Computed values

crystal  symmetry  functional  CBM spin splitting (HSE06) [meV]  linear spin-splitting coefficient at the conduction band minimum (HSE06) [eV Å]  HSE06 Rashba fraction of the CBM spin texture [%]  fraction of the CBM spin texture along a single axis (HSE06) [%]  HSE06 overall share of conduction-band-edge spins along a single axis [%]  HSE06 VBM valley splitting [meV]
As$_{3}$Ga$_{2}$InTeZn  Pc  HSE06 with spin-orbit coupling  0.000  0.05  84  86  86  0.000